Simulation summary

According to r2SCAN, Pd_Ge in tetragonal Hf3Ge2 in P4/mbm, #127 (1 out of 12) has a lattice constant a of 7.133 Å, a lattice constant c of 3.700 Å, a mean distance from the doped site to its 9 nearest neighbours of 2.798 Å and a change in volume per atom of 0.442 %.